Computed values

[r²SCAN+SOC] Cu2ZnO4 (R3m, no. 160): density of electronic states g(E) within roughly 0.4 eV on either side of the Fermi level = 0.648 states/eV per atom
[HSE06] ordered Ta0.125Nb0.875P (Cmm2, no. 35): density of electronic states g(E) within roughly 0.4 eV on either side of the Fermi level = 0.146 states/eV per atom
[r²SCAN+SOC] LaOs2B2 (Fddd), neutral B vacancy, 30-atom cell: density of electronic states g(E) within roughly 0.4 eV on either side of the Fermi level = 0.469 states/eV per atom
[optB86b-vdW] WOBr2I2 (C2/m, no. 12), substitutional sulfur on the bromine site, 25% S (remark: doubtful): density of electronic states g(E) within roughly 0.4 eV on either side of the Fermi level = 0.587 states/eV per atom
[vdW-DF-C09] Zr5Co2Ga (I4/mcm, no. 140), substitutional tin on the gallium site, 1 in 4: density of electronic states g(E) within roughly 0.4 eV on either side of the Fermi level = 1.188 states/eV per atom
[rMS-RPBEl] IrPtNi4Al6 (P1, no. 1): density of electronic states g(E) within roughly 0.4 eV on either side of the Fermi level = 0.381 states/eV per atom
[PBEsol] W3B4 (Immm, no. 71): density of electronic states g(E) within roughly 0.4 eV on either side of the Fermi level = 0.359 states/eV per atom
[HSE12s] Ta2NbC3 (P-3m1, no. 164), neutral vacant niobium site, 48-atom cell: density of electronic states g(E) within roughly 0.4 eV on either side of the Fermi level = 0.255 states/eV per atom